formula & symmetry & method & remark & result \\
\hline
tetragonal BaSr$_{2}$TiO$_{5}$ (barium strontium titanium oxide) & P4/mmm & PBEsol & - & net magnetic moment 0.00 μB per atom \\
Os$_{3}$Pd-covered osmium (0001) strained by −1.5% and held at 25 °C under 1 Pa & - & RPBE & counted from water less hydrogen & energy of adsorbed O -0.25 eV \\